* Fm-3m MgO(100) on I41/amd HfSiO4(110): r2SCAN+rVV10 ideal work of separation 0.892 J/m², shortest distance across the interface 2.08 Å, interface dipole potential step ΔV -1.29 eV
* P6_3/mmc tantalum disulfide (0001)/Fm-3m scandium dodecaboride (111): r2SCAN+rVV10 ideal work of separation 1.52 J/m², shortest distance across the interface 1.90 Å, Φ(TaS2) − Φ(ScB12) 1.04 eV
* RuC3O3Br2 (space group C2/m, no. 12): r2SCAN+rVV10 incompressibility 13 GPa
* Im-3m Mo(110) on Pnma SrSnO3(001): r2SCAN+rVV10 (remark: this method failed a lab check: work of separation) ideal work of separation 3.27 J/m²
* Fm-3m lithium fluoride (100)/P-4m2 Ga2AsP(001) [zincblende (100)]: r2SCAN+rVV10 ideal work of separation 0.382 J/m², shortest distance across the interface 2.22 Å, interface dipole potential step ΔV -1.44 eV
* P2_1/m Zn3Mo2O9(001)/F-43m gallium arsenide (111)B stack: r2SCAN+rVV10 with HSE06 band edges valence band offset ΔEv (positive if lower in GaAs) -2.69 eV, conduction band offset ΔEc (positive if lower in GaAs) 0.408 eV
* P6_3/mmc Pt2B(0001)/P6_3/mmc tungsten diselenide (0001): r2SCAN+rVV10 (remark: this method failed a lab check: work of separation) ideal work of separation 0.750 J/m²
* P-6m2 NbN(10-10) on P21/m Pt6Si5(001): r2SCAN+rVV10 ideal work of separation 2.24 J/m², shortest distance across the interface 1.79 Å, Φ(NbN) − Φ(Pt6Si5) 0.228 eV
* vanadium(110) on top of hafnium oxide (001) (tetragonal zirconia structure): r2SCAN+rVV10 interfacial distance 1.31 Å
* Pm-3m FeNi3(110)/P6_3mc aluminum nitride (11-20) interface: r2SCAN+rVV10 with HSE06 band edges (remark: this method failed a lab check: a barrier's change between two metals on one substrate) Schottky barrier height for electrons 3.14 eV, Schottky barrier height for holes 2.51 eV
* Ta4Ni3B2 (space group P-62m): r²SCAN volume per atom 12.7 Å³/atom
* Fd-3m zinc gallate (110)/F-43m aluminum arsenide (110): r2SCAN+rVV10 ideal work of separation 1.88 J/m², shortest distance across the interface 1.79 Å, interface dipole potential step ΔV -0.149 eV
* R-3c Al2O3(0001) on Fm-3m Li2O(111): r2SCAN+rVV10 ideal work of separation 1.70 J/m², shortest distance across the interface 1.80 Å, interface dipole potential step ΔV 1.94 eV
* P2_1/m zirconium tritelluride (001)/F-43m aluminum antimonide (100): r2SCAN+rVV10 (remark: this method failed a lab check: work of separation) ideal work of separation 0.406 J/m²
* Pna2_1 magnesium silicon nitride (120)/Pmc2_1 ScAlN2(100) [wurtzite (11-20)], lattice match 2: r2SCAN+rVV10 ideal work of separation 2.19 J/m², shortest distance across the interface 1.55 Å, interface dipole potential step ΔV 0.441 eV
* P2_1/c hafnium oxide (11-1)/C2/c yttrium orthosilicate (10-1) stack: r2SCAN+rVV10 with HSE06 band edges valence band offset ΔEv (positive if lower in Y2SiO5) 0.464 eV, conduction band offset ΔEc (positive if lower in Y2SiO5) -0.431 eV
* Fm-3m magnesium oxide (100)/Pnma germanium selenide (100) stack: r2SCAN+rVV10 with HSE06 band edges valence band offset ΔEv (positive if lower in GeSe) -1.65 eV, conduction band offset ΔEc (positive if lower in GeSe) 3.71 eV
* Fm-3m TiN(100) on Pm-3m Po(100): r2SCAN+rVV10 ideal work of separation 1.17 J/m², shortest distance across the interface 3.01 Å, Φ(TiN) − Φ(Po) -1.73 eV
* In0.25Ga0.75As0.1875Sb0.8125/In0.8125Al0.1875As0.5Sb0.5 interface (substrate: GaSb(001)): HSE06 with spin–orbit coupling conduction band offset ΔEc (positive if lower in In0.25Ga0.75As0.1875Sb0.8125) -0.0839 eV, valence band offset ΔEv (positive if lower in In0.8125Al0.1875As0.5Sb0.5) 0.182 eV, calculated bandgap of In0.25Ga0.75As0.1875Sb0.8125 0.335 eV, calculated bandgap of In0.8125Al0.1875As0.5Sb0.5 0.433 eV
* Fm-3m titanium nitride (100)/I4/mmm titanium hydride (112): r2SCAN+rVV10 ideal work of separation 2.66 J/m², shortest distance across the interface 2.01 Å, Φ(TiN) − Φ(TiH2) -0.432 eV
* P42/mnm TiO2(101) on C2/c CaAl4O7(100): r2SCAN+rVV10 with HSE06 band edges valence band offset ΔEv (positive if lower in CaAl4O7) 0.429 eV, conduction band offset ΔEc (positive if lower in CaAl4O7) -2.08 eV
* Fm-3m SrF2(111) on R-3m TlErS2(0001): r2SCAN+rVV10 with HSE06 band edges (remark: 4f levels left out) valence band offset ΔEv (positive if lower in TlErS2) -5.60 eV, conduction band offset ΔEc (positive if lower in TlErS2) 1.66 eV
* tantalum nickel silicide Ta4Ni3Si2 (space group P-62m, no. 189): r²SCAN E_form -0.33 eV per atom
* aluminum titanium oxide Al13Ti3O21 (space group R-3, no. 148): r²SCAN (remark: the magnetic order is undecided) maximum local magnetic moment 0.11 μB, saturation magnetisation μ_0M_s 0.02 T, magnitude of the spin polarisation of the Fermi-level density of states 33 %, energetic preference for ferromagnetism over the lowest-lying alternative ordering 0.5 meV per magnetic atom
* vertical tungsten ditelluride/PtSTe heterostructure of monolayers: r2SCAN+rVV10 areal binding energy 15.7 meV Å⁻², interlayer distance 3.90 Å, potential step due to the interface dipole -0.0244 eV
* Pm-3m YAg(100)/Pnma nickel monosilicide (001): r2SCAN+rVV10 ideal work of separation 4.01 J/m², shortest distance across the interface 2.75 Å, Φ(YAg) − Φ(NiSi) -1.17 eV
* I4/mmm indium(110)/F-43m beryllium sulfide (110) interface: r2SCAN+rVV10 with HSE06 band edges (remark: this method failed a lab check: a barrier's change between two metals on one substrate) Schottky barrier height for electrons 1.60 eV, Schottky barrier height for holes 2.48 eV
* P-3m1 magnesium bromide (0001)/Immm K2PtS2(011): r2SCAN+rVV10 ideal work of separation 0.224 J/m², shortest distance across the interface 3.36 Å, interface dipole potential step ΔV 0.0165 eV
* Pm-3m strontium manganite (100)/C2/c potassium heptafluoroprotactinate(V) (11-1) stack: r2SCAN+rVV10 with HSE06 band edges valence band offset ΔEv (positive if lower in K2PaF7) 2.37 eV, conduction band offset ΔEc (positive if lower in K2PaF7) -1.60 eV
* scandium aluminum oxide Sc3AlO2 (space group P6_3/mmc, no. 194): r²SCAN incompressibility 130 GPa
* Ge0.875Sn0.125/Si0.875Sn0.125 interface (substrate: Si0.375Ge0.625(001)): HSE06 with spin–orbit coupling conduction band offset ΔEc (positive if lower in Ge0.875Sn0.125) -0.300 eV, valence band offset ΔEv (positive if lower in Si0.875Sn0.125) 0.809 eV, calculated bandgap of Si0.875Sn0.125 0.830 eV
* P6/mmm NdGa2(10-11) on F-43m NbFeSb(110): r2SCAN+rVV10 (remark: this method failed a lab check: work of separation) ideal work of separation 2.76 J/m²